DFT results

crystal  space group  method  intrinsic coercive field E_c (upper bound) [MV/cm]
Cu2GeS3  #36  r2SCAN meta-GGA  35.3